{"compound": "Hf₃Sn", "space_group": "Pm-3m, cubic", "method": "DFT (PBEsol)", "lowest optical phonon frequency at Γ (imaginary shown as negative) [cm-1]": 121.4}
{"compound": "AtH₂Na₃", "space_group": "I4/mmm, tetragonal", "system": "(001)-plane biaxial strain: -2%", "method": "DFT (PBEsol)", "lowest optical phonon frequency at Γ (imaginary shown as negative) [cm-1]": 59.55, "⟨ε∞⟩": 3.872, "isotropically averaged refractive index n(λ → ∞)": 1.968, "ne − no": 0.020}